compound & space group & system & method & remark & result \\
\hline
otherwise clean (110)-oriented GaAs surface & - & reaction AsH3(g) + CH3* → AsH2* + CH4(g) (exchange with a surface group; the molecule's H atom bonds to the surface group's C atom, and the rest of the molecule stays on the surface) at a surface Ga atom, adjacent As-H group, surface supercell of 1.35 nm² & transition-state theory on RPBE//r2SCAN+rVV10 & not checked against measurements & log10 of the rate of crossing the barrier in s⁻¹ (from the gas at 1 Torr, per free site, 400 °C) -6.7; log10 of the rate of crossing the barrier in s⁻¹ (from the gas at 1 Torr, per free site, 550 °C) -5.1; log10 of the rate of crossing the barrier in s⁻¹ (from the gas at 1 Torr, per free site, 700 °C) -4.0 \\
hexagonal La2O3 & P-3m1 & Cu on La's site, net spin 1 μB at charge -1 and 0 μB at charge -2 & r2SCAN & it has rearranged away from the named sites; one vibration describes it poorly; the host also self-traps holes; such barriers missed their lab check, and real ones can be far lower & Marcus capture barrier (hole capture at charge -2) 0.01 eV \\
Ga₃AlP₄ & No. 215 & point defect Er_Ga, atomically ordered alloy & HSE06 & - & only stable charge 0.00 e \\
interstitially incorporated Re in amorphous Ni₅₀Ta₅₀ & - & optimized from starting points in the largest free-volume pockets, avg. over sites & r2SCAN & this method missed its lab check; a learned potential made the glass; single hops understate the barrier to diffusion & barrier of the easiest single hop 1.45 eV \\
NiF₂(s) & P42/mnm & etch reaction NiF2(s) + TMEDA(g) → NiF2(TMEDA)(g) (TMEDA = tetramethylethylenediamine) & r2SCAN+rVV10 & another spin state is close in energy & overall reaction energy per atom removed 1.16 eV \\
α-cristobalite SiO₂(101) slab with single (Q3) silanols at a coverage of 4.9 nm⁻² & - & N atom (in C6H18N3Ta; bonded to 2 C and Ta; one of 3 alike) of the adsorbed product of the step O-Ta(NMe2)4* + H → O-Ta(NMe2)3* + HNMe2 (earlier: Ta(NMe2)5 binds at O-H and loses NMe2 as HNMe2), areal coverage of 0.61 per square nanometer & PBEsol ΔSCF on r2SCAN+rVV10 geometries & its lab check passed, but had no case like this; the product may have lower forms & core-level N 1s binding energy (from the vacuum level of the adsorbate-free surface, calibrated to one measured line) 403.93 eV \\
beta-gallium(III) oxide & - & (Mg_Ga + Ge_Ga) complex, charge +1, spin 1/2, on the Ga site with 4 O at a mean 1.84 Å and the Ga site with 6 O at a mean 2.00 Å, about C1 symmetry, nucleus: O with 2 Ga at 1.90 Å and 1 Mg at 2.10 Å, with the most spin & r2SCAN on HSE06 geometries & - & quadrupole coupling eQVzz/h of ¹⁷O -5.56 MHz; net spin on the atom (in its Voronoi cell) 0.512 electrons \\
baddeleyite (zirconium dioxide) & - & (Ta_Zr + Ge_Zr) complex, charge +1, atom: Ta with 7 O at 1.94 to 2.28 Å, part of the defect & PBEsol ΔSCF on r2SCAN geometries & such values missed their lab check, which had only other elements; the frozen core may make Ta's shifts 10 to 20% too large & core-level Ta 4f binding-energy shift (relative to Ta on Zr's site at charge +1) -0.21 eV \\
the aqueous cleavage of the Si-O bond of Si(OH)2F-OH by H3PO4 with H3O⁺ & - & 3 further explicit waters, etchant at 1 mol/L, its parts already together, associative path & r2SCAN-D4/SMD//B3LYP-D4 & this method missed its lab check & Gibbs energy of the third transition state relative to the separated reactants (Si-O breaks, 25 °C) 44.9 kJ/mol; Gibbs energy of the product complex relative to the separated reactants (25 °C) 17.6 kJ/mol \\
(213̄1) twin in hcp Ru with S atoms at the boundary & - & solute coverage of 1.07 nm⁻² & RPBE & the same calculation in r2SCAN missed its lab check & segregation energy from its most stable site in bulk Ru (negative if bound) (most stable site) -2.28 eV \\
the reaction HCHO* → HCO* + H* on Si/Ti-terminated Ti5Si3(0001) & - & - & harmonic transition-state theory on rev-vdW-DF2 & this method missed its lab check on barriers; the program warned about an electronic state & log10 of the forward rate constant in s⁻¹ (200 °C) 6.0; log10 of the forward rate constant in s⁻¹ (300 °C) 7.2; log10 of the forward rate constant in s⁻¹ (400 °C) 8.1; log10 of the backward rate constant in s⁻¹ (300 °C, per site at unit coverages) -4.0; log10 of the reaction probability per collision from the gas (300 °C) 0.0 \\
silicon carbide & No. 216 & Sn on Si's site at the Si core of the Lomer edge dislocation, Burgers vector 1/2⟨110⟩, line along ⟨110⟩, glide plane (001), core structure: 5/7 ring, one defect per 12.3 Å of line & r2SCAN & the crystal between the cell's cores is strongly sheared & distance from Sn to its nearest atom (in the bulk, charge 0) 2.09 Å; Löwdin charge of Sn (in the bulk, charge 0) 1.09 e; relaxation volume (in the bulk, charge 0) 9.6 Å³ \\
rhombohedral LAO & - & point defect Ca_La, overall spin moment 1 μB when the defect charge is 0, 0 μB when it is -1 & HISS & this method missed its lab check & transition level above valence band (0/-1) 0.62 eV; transition level below conduction band (0/-1) 5.54 eV \\
[TiO(C₂H₄NO₂)₂(OH)₂]2− in water & - & distorted octahedral, singlet, ligand bound by 2 amine N and 1 carboxyl O; ligand, in any protonation state: glycinate & ωB97M-V/SMD//B3LYP-D4 with no outer waters & - & HOMO energy -9.424 eV; LUMO energy (may be a diffuse state) 0.823 eV; continuum solvation energy -828.9 kJ/mol; dipole moment (about the center of mass) 9.92 D \\
Si(100)-(2×1), with one OH and one H on each dimer, and every OH on the same side of the row & - & one impact of a neutral 25 eV Ar atom, incident along the normal, aimed at a point 0.1 Å from the highest Si atom, on a line that passes 0.97 Å from H 2.0 Å above the top and 0.73 Å from O 1.5 Å above the top, slab at 0 K & r2SCAN molecular dynamics & the total energy wasn't well conserved; one trajectory, not a mean & greatest recoil energy of any of the slab's Si atoms 4.13 eV; greatest recoil energy of any of the slab's O atoms 11.64 eV; greatest recoil energy of any of the slab's H atoms 1.37 eV \\
HfSiO4 & I41/amd & Cu on Hf's site, net spin 1 μB at charge -2 and 0 μB at charge -3 & HISS & - & mass-weighted displacement ΔQ between the charge states (-2/-3) 2.20 amu^½ Å; largest displacement of an atom between the charge states (-2/-3) 0.13 Å \\